hybrid DFT (HSE06) run on monoclinic zirconia (P2_1/c, No. 14), C_{Zr}, charge q = 0, off-site relaxation of C, quasi-interstitial beside the vacant site finished: distance from C to O (the nearest O among the neighbors of C and of its starting site) = 1.25 Å, stretching force constant between C and O (the nearest O among the neighbors of C and of its starting site) = 40.8 eV/Å², distance from C to O (the 2nd nearest O among the neighbors of C and of its starting site) = 1.28 Å, stretching force constant between C and O (the 2nd nearest O among the neighbors of C and of its starting site) = 39.4 eV/Å², distance from C to O (the 3rd nearest O among the neighbors of C and of its starting site) = 1.33 Å, stretching force constant between C and O (the 3rd nearest O among the neighbors of C and of its starting site) = 31.6 eV/Å²
DFT (PBEsol) run on monoclinic hafnium oxide (P2_1/c, No. 14), C_{Hf}, net charge -4, off-centre C in the optimised geometry, akin to an interstitial with an adjacent vacancy finished: distance from C to O (the nearest O among the neighbors of C and of its starting site) = 1.44 Å, stretching force constant between C and O (the nearest O among the neighbors of C and of its starting site) = 13.1 eV/Å², distance from C to O (the 2nd nearest O among the neighbors of C and of its starting site) = 1.45 Å, stretching force constant between C and O (the 2nd nearest O among the neighbors of C and of its starting site) = 10.7 eV/Å², distance from C to Hf (the nearest Hf among the neighbors of C and of its starting site) = 2.21 Å, stretching force constant between C and Hf (the nearest Hf among the neighbors of C and of its starting site) = 10.1 eV/Å²
hybrid DFT (HSE06) run on cubic magnesium oxide (MgO) (Fm-3m, No. 225), C_{Mg}, defect charge -2, spin moment 2 μ_B, off-center C in a vacancy-interstitial-like configuration finished: distance from C to O (the 4th to 5th nearest O among the neighbors of C and of its starting site) = 2.89 Å, stretching force constant between C and O (the 4th to 5th nearest O among the neighbors of C and of its starting site) = 1.5 eV/Å², distance from C to O (the 6th nearest O among the neighbors of C and of its starting site) = 3.68 Å, stretching force constant between C and O (the 6th nearest O among the neighbors of C and of its starting site) = -0.1 eV/Å²
hybrid DFT (HSE06) run on wurtzite BeO (P63mc), C on Be's site, charge -4, C relaxed off the site, like an interstitial beside a vacancy finished: distance from C to O (the nearest O among the neighbors of C and of its starting site) = 1.43 Å, stretching force constant between C and O (the nearest O among the neighbors of C and of its starting site) = 25.8 eV/Å², distance from C to Be (the 2 nearest Be among the neighbors of C and of its starting site) = 1.65 Å, stretching force constant between C and Be (the 2 nearest Be among the neighbors of C and of its starting site) = 13.9 eV/Å², distance from C to Be (the 3rd to 4th nearest Be among the neighbors of C and of its starting site) = 1.71 Å, stretching force constant between C and Be (the 3rd to 4th nearest Be among the neighbors of C and of its starting site) = 9.0 eV/Å²
DFT (PBEsol) run on bixbyite In2O3 (Ia-3), C on O's site, charge +4, C relaxed off the site, like an interstitial beside a vacancy finished: distance from C to O (the nearest O among the neighbors of C and of its starting site) = 1.28 Å, distance from C to O (the 2nd nearest O among the neighbors of C and of its starting site) = 1.30 Å, distance from C to In (the nearest In among the neighbors of C and of its starting site) = 2.23 Å, distance from C to In (the 2nd nearest In among the neighbors of C and of its starting site) = 2.64 Å, distance from C to In (the 3rd nearest In among the neighbors of C and of its starting site) = 3.00 Å, distance from C to In (the 4th nearest In among the neighbors of C and of its starting site) = 3.17 Å
hybrid DFT (HSE06) run on rutile tin dioxide (P4_2/mnm, No. 136), C_{Sn}, charge q = 0, off-site relaxation of C, quasi-interstitial beside the vacant site finished: distance from C to O (the 2 nearest O among the neighbors of C and of its starting site) = 1.29 Å, stretching force constant between C and O (the 2 nearest O among the neighbors of C and of its starting site) = 32.1 eV/Å², distance from C to O (the 3rd nearest O among the neighbors of C and of its starting site) = 1.30 Å, stretching force constant between C and O (the 3rd nearest O among the neighbors of C and of its starting site) = 28.6 eV/Å², distance from C to O (the 4th to 5th nearest O among the neighbors of C and of its starting site) = 2.92 Å, stretching force constant between C and O (the 4th to 5th nearest O among the neighbors of C and of its starting site) = -0.8 eV/Å²
DFT (PBEsol) run on zincite (zinc oxide), C_{Zn}, defect charge +2, C relaxes away from the ideal site finished: distance from C to O (the nearest O among the neighbors of C and of its starting site) = 1.31 Å, distance from C to O (the 2nd to 3rd nearest O among the neighbors of C and of its starting site) = 1.32 Å, distance from C to O (the 4th nearest O among the neighbors of C and of its starting site) = 2.61 Å